{"formula": "diamond(111), with one H on each top C atom, after replacing 4.6 H per nm² by F", "case": "removal of one surface atom as CF(g), periodic surface cell, 0.88 nm² in area", "xc": "RPBE//r2SCAN+rVV10", "remark": "not checked against measurements; an upper bound", "removal energy (at the easiest site found, with any ligands taken from the surface) [eV]": 8.85}
{"formula": "clean (100) surface of cubic TaN after uptake of 7.8 F atoms/nm²", "case": "removal of one surface atom as TaF(g), periodic surface cell, 0.77 nm² in area", "xc": "rev-vdW-DF2//r2SCAN+rVV10", "remark": "not checked against measurements; an upper bound; r2SCAN+rVV10's magnetism here may be an artefact; the starting surface has a lower form", "removal energy (at the easiest site found, with any ligands taken from the surface) [eV]": 7.76}
{"formula": "rearranged bare (0001)-oriented beta-Si₃N₄ surface that has adsorbed 2.7 × 10¹⁴ HF molecules/cm²", "case": "removal of one surface atom as NH3(g), periodic surface cell, 1.50 nm² in area", "xc": "r2SCAN+rVV10", "remark": "not checked against measurements; a rebuilt layer, which a real surface needn't reach; an upper bound", "removal energy (at the easiest site found, with any ligands taken from the surface) [eV]": 9.84}
{"formula": "Br adsorbed on clean Al(100), coverage 0.8 nm⁻²", "case": "removal of one surface atom as Al(g), periodic surface cell, 1.27 nm² in area", "xc": "r2SCAN+rVV10", "remark": "not checked against measurements; an upper bound", "removal energy (at the easiest site found, with any ligands taken from the surface) [eV]": 3.95}
{"formula": "initially clean α-Al₂O₃(11̄02) surface after adsorption of 4.1 HF molecules per nm²", "case": "removal of one surface atom as AlF3(g), periodic surface cell, 1.22 nm² in area", "xc": "rev-vdW-DF2//r2SCAN+rVV10", "remark": "not checked against measurements; an upper bound", "removal energy (at the easiest site found, with any ligands taken from the surface) [eV]": 6.09}
{"formula": "initially bare Rh(111), after adsorbing 24.1 F per nm²", "case": "removal of one surface atom as RhF3(g), 0.75 nm² cell", "xc": "r2SCAN+rVV10", "remark": "not checked against measurements; a rebuilt layer, which a real surface needn't reach; an upper bound; r2SCAN+rVV10's magnetism here may be an artefact", "removal energy (at the easiest site found, with any ligands taken from the surface) [eV]": 4.42}
{"formula": "O-modified Ir(111) (0.25 ML O in fcc threefold hollows, 2×2) with 11.8 F per nm² adsorbed", "case": "removal of one surface atom as IrF3(g), periodic surface cell, 1.02 nm² in area", "xc": "rev-vdW-DF2//r2SCAN+rVV10", "remark": "not checked against measurements; a rebuilt layer, which a real surface needn't reach; an upper bound; r2SCAN+rVV10's magnetism here may be an artefact", "removal energy (at the easiest site found, with any ligands taken from the surface) [eV]": 3.71}
{"formula": "O/GaAs(110) with 2.2 O atoms nm⁻² adsorbed on the originally clean surface", "case": "removal of one surface atom as Ga(g), periodic surface cell, 1.35 nm² in area", "xc": "HSE06//r2SCAN+rVV10", "remark": "not checked against measurements; a rebuilt layer, which a real surface needn't reach; an upper bound", "removal energy (at the easiest site found, with any ligands taken from the surface) [eV]": 6.25}
{"formula": "F/HfN(100) with 7.4 F atoms nm⁻² adsorbed on the originally clean surface", "case": "removal of one surface atom as NF3(g), periodic surface cell, 0.81 nm² in area", "xc": "RPBE//r2SCAN+rVV10", "remark": "not checked against measurements; an upper bound; r2SCAN+rVV10's magnetism here may be an artefact", "removal energy (at the easiest site found, with any ligands taken from the surface) [eV]": 15.35}
{"formula": "initially bare InP(110), after adsorbing 1.4 Br per nm²", "case": "removal of one surface atom as InBr(g), 1.47 nm² cell", "xc": "r2SCAN+rVV10", "remark": "not checked against measurements; an upper bound", "removal energy (at the easiest site found, with any ligands taken from the surface) [eV]": 2.82}
{"formula": "initially bare ZrN(100), after replacing 2.4 N per nm² by 3 F each", "case": "removal of one surface atom as ZrF4(g), 0.84 nm² cell", "xc": "RPBE//r2SCAN+rVV10", "remark": "not checked against measurements; an upper bound", "removal energy (at the easiest site found, with any ligands taken from the surface) [eV]": 3.12}
{"formula": "initially bare Ru(10-10), after adsorbing 2.2 N per nm²", "case": "removal of one surface atom as Ru(g), 0.92 nm² cell", "xc": "r2SCAN+rVV10", "remark": "not checked against measurements; an upper bound; r2SCAN+rVV10's magnetism here may be an artefact", "removal energy (at the easiest site found, with any ligands taken from the surface) [eV]": 8.00}